Simulation summary

At the PBE0 level, monoclinic ordered Hf0.5Zr0.5Cl4 [P2] shows a theoretical band gap of 5.64 eV.